Calculated properties

r2SCAN meta-GGA predicts that La2NiAuN (space group P4/mmm, no. 123) has a mean Bader basin volume (La) of 21.4 Å³, a mean Bader basin volume (Ni) of 16.4 Å³, a mean Bader basin volume (Au) of 30.5 Å³ and a mean Bader basin volume (N) of 12.5 Å³. r2SCAN+rVV10 predicts that La4YTe5 (space group I4/m) has a mean Bader basin volume (La) of 24.7 Å³, a mean Bader basin volume (Y) of 17.9 Å³ and a mean Bader basin volume (Te) of 42.1 Å³. r2SCAN meta-GGA predicts that TiW (space group Pbcm, no. 57) has a mean Bader basin volume (Ti) of 12.1 Å³ and a mean Bader basin volume (W) of 20.3 Å³. r2SCAN meta-GGA predicts that Sc6AsSe3S2 (space group C2/m, no. 12) has a mean Bader basin volume (Sc) of 11.2 Å³, a mean Bader basin volume (As) of 29.0 Å³, a mean Bader basin volume (Se) of 29.2 Å³ and a mean Bader basin volume (S) of 25.2 Å³. r2SCAN meta-GGA predicts that Zr3Si (space group P42/n, no. 86) has a mean Bader basin volume (Zr) of 19.2 Å³ and a mean Bader basin volume (Si) of 25.1 Å³. r2SCAN+rVV10 predicts that C11H13NO3 (space group P21, no. 4) has a mean Bader basin volume (C) of 9.9 Å³, a mean Bader basin volume (H) of 6.4 Å³, a mean Bader basin volume (O) of 16.2 Å³ and a mean Bader basin volume (N) of 9.3 Å³. r2SCAN meta-GGA predicts that LaPt3Al5 (space group Pnma, no. 62) has a mean Bader basin volume (La) of 21.1 Å³, a mean Bader basin volume (Pt) of 33.8 Å³ and a mean Bader basin volume (Al) of 7.2 Å³. r2SCAN+rVV10 predicts that CaMgBiI (space group R-3m, no. 166) has a mean Bader basin volume (Ca) of 15.4 Å³, a mean Bader basin volume (Mg) of 7.9 Å³, a mean Bader basin volume (Bi) of 57.2 Å³ and a mean Bader basin volume (I) of 54.9 Å³. r2SCAN meta-GGA predicts that ScIr4Sn6 (space group I-42m, no. 121) has a mean Bader basin volume (Sc) of 13.1 Å³, a mean Bader basin volume (Ir) of 23.4 Å³ and a mean Bader basin volume (Sn) of 20.9 Å³. r2SCAN+rVV10 gives C13H9BF2N2S (space group Cc, no. 9) a mean Bader basin volume (C) of 10.7 Å³, a mean Bader basin volume (H) of 6.2 Å³, a mean Bader basin volume (B) of 1.2 Å³, a mean Bader basin volume (N) of 11.9 Å³, a mean Bader basin volume (S) of 25.4 Å³ and a mean Bader basin volume (F) of 17.2 Å³. r2SCAN meta-GGA gives Sr3Rh8B6 (space group Fmmm, no. 69) a mean Bader basin volume (Sr) of 16.3 Å³, a mean Bader basin volume (Rh) of 17.1 Å³ and a mean Bader basin volume (B) of 8.7 Å³. r2SCAN+U predicts that LiCd2MoF8 (space group Cmmm, no. 65) has a mean Bader basin volume (Li) of 3.4 Å³, a mean Bader basin volume (Cd) of 14.3 Å³, a mean Bader basin volume (Mo) of 13.0 Å³ and a mean Bader basin volume (F) of 15.0 Å³. r2SCAN+rVV10 gives BiCmI6 (space group C2, no. 5) a mean Bader basin volume (Bi) of 24.2 Å³, a mean Bader basin volume (Cm) of 21.4 Å³ and a mean Bader basin volume (I) of 50.0 Å³. r2SCAN+rVV10 predicts that Na2LiI3 (space group Immm, no. 71) has a mean Bader basin volume (Na) of 9.9 Å³, a mean Bader basin volume (Li) of 4.5 Å³ and a mean Bader basin volume (I) of 53.3 Å³. r2SCAN meta-GGA gives AgTaO2F2 (space group P21/m, no. 11) a mean Bader basin volume (Ag) of 18.8 Å³, a mean Bader basin volume (Ta) of 9.5 Å³, a mean Bader basin volume (O) of 14.5 Å³ and a mean Bader basin volume (F) of 14.4 Å³. r2SCAN meta-GGA gives Ba2CuGa3Sn4 (space group P-4m2, no. 115) a mean Bader basin volume (Ba) of 28.0 Å³, a mean Bader basin volume (Cu) of 19.7 Å³, a mean Bader basin volume (Ga) of 22.4 Å³ and a mean Bader basin volume (Sn) of 29.9 Å³.